With r2SCAN+rVV10, we obtain for the band of the bend of CH bonded to two C (mixed with the C-C stretch of CH bonded to two C; the 2nd highest in wavenumber of 9 such; one mode per cell) at the reacting site after the step Si-H* + SiPh(OMe)3 → Si-SiPh(OMe)2* + MeOH on hydrogen-terminated silicon (100)-(2×1) with one hydrogen atom at each end of every dimer (1.2 nm² supercell) (remark: not checked against measurements; the product may have lower forms) an infrared intensity (per cell, field normal to the surface) of 0.7 km/mol. Calculations on the band of the antisymmetric N-C stretch of CH3 bonded to N (2 modes per cell) at the reacting site after the step N-H* + SiMe2(NMe2)2 → N-SiMe(NMe2)2* + CH4 on β-Si₃N₄(0001) functionalized with NH₂ at 6.0/nm² and NH at 6.0/nm² (1.5 nm² supercell) with PBEsol (remark: not checked against measurements; the product may have lower forms) yield an infrared intensity (per cell, field normal to the surface) of 7.6 km/mol. With PBEsol, we obtain for the band of the antisymmetric N-C stretch of CH3 bonded to N (mixed with the rock of CH3 bonded to N; one mode per cell) at the reacting site before the step NMe2* → NMe* + CH3* (earlier: NMe2 is adsorbed alone) on Ru(0001) with no preadsorbed species (1.0 nm² supercell) (remark: not checked against measurements) an infrared intensity (per cell, field normal to the surface) of 0.1 km/mol. Calculations on the band of the umbrella of CH3 bonded to Al (2 modes per cell) at the reacting site after the step O-SiMe3* + AlMe3 → O-AlMe2* + SiMe4 (earlier: SiMe3(NMe2) binds at O-H and loses NMe2 as HNMe2) on (0001)-oriented α-Al₂O₃ with a hydroxylated surface (15.3 bridging OH sites/nm²) (1.4 nm² supercell) with rev-vdW-DF2 (remark: not checked against measurements; the product may have lower forms) yield an infrared intensity (per cell, field normal to the surface) of 31 km/mol. Calculations on the band of the symmetric C-H stretch of CH3 bonded to N (6 modes per cell) at the reacting site after the step O-H* + HfCp(NMe2)3 → O-Hf(NMe2)3* + CpH on Q³ α-cristobalite SiO₂(101) surface (4.9 SiOH nm⁻²) (1.6 nm² supercell) with rev-vdW-DF2 (remark: not checked against measurements; the product may have lower forms) yield an infrared intensity (per cell, field normal to the surface) of 110 km/mol. Calculations on the band of the bend of OH bonded to Ga (mixed with the bend of OH bonded to two Zn; the higher in wavenumber of 2 such; one mode per cell) at the reacting site after the step O-HfCl3* + H2O → O-HfCl2(OH)* + HCl (earlier: HfCl4 binds at O-H and loses Cl as HCl) on amorphous InGaZnO₄ surface with 6.9 OH groups per nm² (1.2 nm² supercell) with r2SCAN+rVV10 (remark: not checked against measurements; one small patch, and a learned potential made the glass; other bonds also changed, which the equation doesn't show; the product may have lower forms) yield an infrared intensity (per cell, field normal to the surface) of 0.9 km/mol. Calculations on the band of the antisymmetric C-H stretch of CH3 bonded to N (the 2nd highest in wavenumber of 3 such; 12 modes per cell) at the reacting site after the step Hf(NMe2)4 → Hf(NMe2)3* + NMe2* on clean GaN(101̄0) (1.0 nm² supercell) with r2SCAN+rVV10 (remark: not checked against measurements; the product may have lower forms) yield an infrared intensity (per cell, field normal to the surface) of 79 km/mol. Calculations on the band of the C-H stretch of CH3 bonded to N (the highest in wavenumber of 3 such; 2 modes per cell) at the reacting site before the step NMe2* + H* → HNMe2 (earlier: HNMe2 dissociates at a bond to H) on bare Ir(111) (1.0 nm² cell) with r2SCAN+rVV10 (remark: not checked against measurements) yield an infrared intensity (per cell, field normal to the surface) of 37 km/mol. Calculations on the band of the rock of CH3 bonded to N (the 3rd highest in wavenumber of 3 such; 6 modes per cell) at the reacting site after the step Si-H* + Hf(NMe2)4 → Si-Hf(NMe2)3* + HNMe2 on Si₀.₅Ge₀.₅(100)-(2×1):H (one H bonded to each dimer atom) (1.2 nm² supercell) with rev-vdW-DF2 (remark: not checked against measurements; one random arrangement of the alloy; the product may have lower forms) yield an infrared intensity (per cell, field normal to the surface) of 1.6 km/mol. With rev-vdW-DF2, we obtain for the band of the antisymmetric Ta-Cl stretch of Cl bonded to Mo and Ta (mixed with the symmetric Mo-Cl stretch of Cl bonded to three Mo; one mode per cell) at the reacting site after the step TaCl5 → TaCl4* + Cl* on Mo(110) with no preadsorbed species (1.1 nm² supercell) (remark: not checked against measurements; the product may have lower forms) an infrared intensity (per cell, field normal to the surface) of 1.1 km/mol. Calculations on the band of the symmetric N-C stretch of CH3 bonded to N (one mode per cell) at the reacting site after the step SiMe3(NMe2) → SiMe3* + NMe2* on bare monoclinic HfO2(-111) (1.3 nm² cell) with r2SCAN+rVV10 (remark: not checked against measurements; the product may have lower forms) yield an infrared intensity (per cell, field normal to the surface) of 0.9 km/mol. Calculations on the band of the N-H stretch of weakly hydrogen-bonded NH bonded to Al and Hf (one mode per cell) at the reacting site after the step N-H* + Hf(NMe2)4 → N-Hf(NMe2)3* + HNMe2 on AlN(10-10), with one NH2 on each top Al and one H on each top N (0.9 nm² cell) with rev-vdW-DF2 (remark: not checked against measurements; the product may have lower forms) yield an infrared intensity (per cell, field normal to the surface) of 0.9 km/mol. Calculations on the band of the Hf-O stretch of OH bonded to Hf and La (one mode per cell) at the reacting site after the step O-H* + O-HfCl3* → (O)2HfCl2* + HCl (earlier: HfCl4 binds at O-H and loses Cl as HCl) on hydroxylated (0001) face of La₂O₃ in the hexagonal phase with an areal density of 10.0 OH per nm² (1.2 nm² supercell) with PBEsol (remark: not checked against measurements; one of several forms of this termination; the product may have lower forms; rough, from few k-points) yield an infrared intensity (per cell, summed over both in-plane directions) of 60 km/mol. With rev-vdW-DF2, we obtain for the band of the antisymmetric Si-C stretch of CH3 bonded to Si (one mode per cell) at the reacting site after the step SiMe3* → SiMe2* + Me* (earlier: SiMe3(NMe2) dissociates at its bond to NMe2) on Al(111) with no preadsorbed species (1.1 nm² supercell) (remark: not checked against measurements; the product may have lower forms) an infrared intensity (per cell, field normal to the surface) of 0.0 km/mol. With r2SCAN+rVV10, we obtain for the band of the antisymmetric deformation of CH3 bonded to Si (6 modes per cell) at the reacting site after the step Ge-H* + SiMe3(NMe2) → Ge-SiMe3* + HNMe2 on hydrogen-terminated germanium (111) with one hydrogen atom on every surface atom (1.2 nm² supercell) (remark: not checked against measurements; the product may have lower forms) an infrared intensity (per cell, field normal to the surface) of 3.8 km/mol. Calculations on the band of the bend of OH bonded to Hf and two Zr (mixed with the bend of OH bonded to two Zr; the higher in wavenumber of 2 such; one mode per cell) at the reacting site after the step O-H* + HfCl4 → O-HfCl3* + HCl on hydroxylated monoclinic ZrO2(001), with 7.5 bridging OH per nm² (1.1 nm² cell) with PBEsol (remark: not checked against measurements; the product may have lower forms; rough, from few k-points) yield an infrared intensity (per cell, summed over both in-plane directions) of 130 km/mol.